When LaRu (#194) is calculated with PBEsol (remark: doubtful), the mean density of states in a window of roughly ±0.2 eV centred on E_F is 0.547 states/eV per atom. We ran PBEsol on Nb2CN (#36) and found that its mean density of states in a window of roughly ±0.2 eV centred on E_F is 0.504 states/eV per atom. We ran PET-OMat-S (machine-learned potential) on Sn3Ge2Si7 (Cm) and found that its average volume per atom is 24 Å^3/atom. We ran PBEsol on LaCu3Ge (#8) and found that its heat of formation is -0.3 eV/atom.